DFT results

Calculations on an H atom (neighbours Zn at 1.64 Å (which has 2 O), Ga at 1.83 Å (4 O), Zn at 2.20 Å (3 O); nearest O at 2.35 and 2.61 Å) at an O vacancy holding one H (charge -1; as H on metal; the missing O was bonded to 1 Ga and 3 Zn; nearest metals Zn at 1.6 Å, Zn at 2.2 Å, Zn at 2.2 Å, Ga at 2.3 Å and Zn at 3.3 Å) in amorphous Ga-Zn oxide (Ga:Zn = 1:5) with LAK on r²SCAN geometries (remark: such values missed their lab check, which had only other elements; a learned potential made the glass; it may ionize in a larger cell; metals trap two of the electrons, and in HSE06 such forms are almost never as stable as charge +1) yield a quadrupolar coupling C_Q(²H) of 0.064 MHz and a η<sub>Q</sub> of 0.49.